Calculated properties

With DFT-r2SCAN, we obtain for Gd-substituted wurtzite AlN (16.7% cation-site substitution) (stress-free, one quasi-random Al40Gd8N48 cell, uniform polarization reversal through the layered hexagonal structure) a spontaneous polarization P_s (half the switched charge along c) of 121.0 μC/cm2. Calculations on an O atom (bonded to 2 Ga and 1 Zn; 2.77 Å from the defect) at interstitial H (charge -1; as a hydroxyl; nearest metals Zn at 2.5 Å, Ga at 2.6 Å, In at 2.7 Å, Zn at 2.8 Å and Ga at 3.0 Å) in a-InGaZnO₄ at a low density of 5.53 g/cm³ with HSE06 on r²SCAN geometries (remark: such values missed their lab check; a learned potential made the glass; the structure isn't a minimum in HSE06; metals trap two of the electrons, and in HSE06 such forms are almost never as stable as charge +1; includes a lasting rearrangement of the glass) yield an oxygen-17 quadrupolar coupling C_Q of 5.21 MHz. With LAK on r²SCAN geometries, we obtain for a Ga atom (bonded to 5 O; 3.27 Å from the defect) at an O vacancy (charge 0; the missing O was bonded to 3 Ga; nearest metals Ga at 1.5 Å, Ga at 1.7 Å, Ga at 2.7 Å, Zn at 3.1 Å and Zn at 3.2 Å) in amorphous oxide of Ga and Zn in the atomic ratio 1:1 (remark: such values missed their lab check; a learned potential made the glass) a quadrupole interaction constant C_Q of the ⁷¹Ga nucleus of -19.8 MHz. With r²SCAN+rVV10, we obtain for Pca2₁ Hf₀.₅Zr₀.₅O₂ with 6.25% Ce on the cation sites ((111) film at -2% biaxial strain, one quasi-random Hf15Zr15Ce2O64 cell, uniform polarization reversal with the polar and spacer layers swapping roles) (remark: not checked against measurements) a polarisation switching barrier of 36.0 meV per formula unit, an energy of the switched state relative to the initial state, with the dopant sites unchanged of -1.1 meV per formula unit, a spontaneous polarization P_s (half the switched charge along c) of 54.0 μC/cm2 and an out-of-plane spontaneous polarisation of 32.2 μC/cm2. Calculations on [Ni(C₂H₈N₂)(OH)(H₂O)₃]⁺(aq) (octahedral, triplet, ligand bound by 2 amine N; ligand, in any protonation state: ethylenediamine) with ωB97M-V/SMD//B3LYP-D4 with no outer waters yield a Ni–N(amine) Wiberg bond index of 0.23, a Wiberg index for the nickel–hydroxide bond of 0.25, a minimum nickel–water Wiberg bond index of 0.12 and a maximum Ni–OH₂ Wiberg bond index of 0.14. With transition-state theory on r²SCAN+rVV10, we obtain for MoCl5 adsorbed on a full inhibitor layer of benzenethiol (bound by PhSH + NH2* → C6H5S* + NH3; 3.4 per nm²) on amorphous Si3N4 with 4.3 NH2 and 4.3 NH per nm² (1.16 nm² cell) (remark: not checked against measurements; one patch of a glass that a learned potential made; the slab has a lower form; with estimated vibrations) a log10[k_des,mol (s⁻¹)] at 250 °C of 12.3. Calculations on an In atom (with a share of the trapped electrons; neighbours O at 2.09, 2.10, 2.17, 2.21 and 2.63 Å; nearest metal In at 2.96 Å; 2.31 Å from the defect) at an O vacancy holding one H (charge -1; as H on metal; the missing O was bonded to 4 In; nearest metals In at 1.9 Å, In at 2.2 Å, In at 2.3 Å, In at 2.7 Å and Zn at 2.9 Å) in amorphous In-Zn oxide (In:Zn = 1:2) with DFT-r2SCAN (remark: not checked against measurements; a learned potential made the glass; it may ionize in a larger cell; metals trap two of the electrons, and in HSE06 such forms are almost never as stable as charge +1; without the cell's charged background, about 0.2 eV higher per unit of positive charge; with the core hole its sign may differ) yield an initial-state In 1s core-level binding energy shift relative to the In average in the defect-free film of 0.05 eV and a change in the atom's initial-state In 1s binding energy on introducing the defect of 0.02 eV. With rev-vdW-DF2//r²SCAN+rVV10, we obtain for the reaction [C2H3O2]* + WF6 → F* + [C2H3O2]WF5 at a full inhibitor layer of acetic acid (bound by AcOH + OH* → C2H3O2* + H2O; 3.4 per nm²), less one molecule per cell, on amorphous SiO₂ with 4.1×10¹⁴ OH/cm² (1.45 nm² cell) (remark: not checked against measurements; an unconfirmed saddle; one patch of a glass that a learned potential made; the slab has a lower form) a transition-state energy relative to the separated reactants of 0.52 eV and an activation barrier relative to the adsorbed state of 0.76 eV. Calculations on the reaction HN(CH3)2* → N(CH3)2* + H* on Al-terminated θ-CuAl2(001) with rev-vdW-DF2 (remark: this method missed its lab check) yield an energy barrier for the surface reaction from the adsorbed initial state of 0.90 eV and a TS energy vs. gas-phase reactant of -0.32 eV. With scalar-relativistic r²SCAN, we obtain for a pair of neutral Ar and Nb atoms in vacuum (lowest electronic state found) an energy difference ΔE between the second-lowest and lowest electronic configurations found at a separation of 1.3 Å of 0.02 eV, an energy difference ΔE between the second-lowest and lowest electronic configurations found at a separation of 1.4 Å of 0.01 eV, an energy difference ΔE between the second-lowest and lowest electronic configurations found at a separation of 1.5 Å of 0.16 eV, an energy difference ΔE between the second-lowest and lowest electronic configurations found at a separation of 1.6 Å of 0.34 eV, an energy difference ΔE between the second-lowest and lowest electronic configurations found at a separation of 1.8 Å of 0.62 eV and an energy difference ΔE between the second-lowest and lowest electronic configurations found at a separation of 2 Å of 0.77 eV. Calculations on AlCl₃ on the bare copper (100) surface (coverage 0.99 per nm², intact) with rev-vdW-DF2 (remark: the same calculation in r2SCAN+rVV10 missed its lab check; counts from the monomer, though the vapour can be largely dimers) yield an energy of adsorption, negative when adsorption is favorable of -1.52 eV. Calculations on the reaction Ta((CH3)3CN)(N(CH3)2)(NH2)* → Ta((CH3)3CN)(NH2)* + N(CH3)2* on N-terminated ε-TaN(10-11) with rev-vdW-DF2 (remark: this method missed its lab check) yield an energy barrier for the surface reaction from the adsorbed initial state of 0.90 eV.